First-principles data

HfVInC (P6̄m2, #187) by r²SCAN → plasma frequency 2.70 eV, rms Fermi velocity 3.74 ×10⁵ m/s, resistivity times mean free path 28.6 ×10⁻¹⁶ Ω m², lowest plasma frequency 1.18 eV, highest plasma frequency 3.20 eV, resistivity times mean free path along best axis 20.5 ×10⁻¹⁶ Ω m²
Cu₅AuGe₂ (I4/mmm, #139) by r²SCAN → plasma frequency 7.70 eV, rms Fermi velocity 9.91 ×10⁵ m/s, resistivity times mean free path 8.36 ×10⁻¹⁶ Ω m², lowest plasma frequency 7.59 eV, highest plasma frequency 7.75 eV, resistivity times mean free path along best axis 8.33 ×10⁻¹⁶ Ω m²
La3AuN (Pnma) by r2SCAN+rVV10 → plasma frequency 2.53 eV, rms Fermi velocity 3.34 ×10⁵ m/s, resistivity times mean free path 27.4 ×10⁻¹⁶ Ω m², lowest plasma frequency 2.25 eV, highest plasma frequency 2.81 eV, resistivity times mean free path along best axis 23.7 ×10⁻¹⁶ Ω m²
ZrTaSe₄ (P2/m, #10) by r2SCAN+rVV10 → plasma frequency 3.40 eV, rms Fermi velocity 5.44 ×10⁵ m/s, resistivity times mean free path 23.7 ×10⁻¹⁶ Ω m², lowest plasma frequency 1.13 eV, highest plasma frequency 4.33 eV, resistivity times mean free path along best axis 15.0 ×10⁻¹⁶ Ω m²